We ran DFT (r2SCAN) on Gd2Mo3O12 (P-421m) (remark: without LO-TO splitting) and found that its top zone-centre optical mode is 991 cm⁻¹.